DFT results

Si: the Si(001) surface with 1 Hf, 1 N and 1 H added, and 1 Si removed, structure 144895 by PBEsol -> E_rel (start = 0) -0.31 eV